{"formula": "Pd3In", "sg": "Pm-3m", "xc": "rev-vdW-DF2", "lowest optical-branch frequency at the BZ center (negative for an imaginary mode) [1/cm]": 120.4}
{"formula": "CuAgHgSnS4", "sg": "I-4", "xc": "LDA", "lowest optical-branch frequency at the BZ center (negative for an imaginary mode) [1/cm]": 34.26}
{"formula": "cesium strontium fluoride (Cs2SrF4)", "sg": "I4/mmm, no. 139", "case": "at 2 GPa", "xc": "HSE06", "lowest optical-branch frequency at the BZ center (negative for an imaginary mode) [1/cm]": 38.44}
{"formula": "Nb-Fe compound Nb5Fe", "sg": "Cmmm, no. 65", "xc": "MACE-MPA-0 (machine-learned potential)", "lowest optical-branch frequency at the BZ center (negative for an imaginary mode) [1/cm]": 145.5}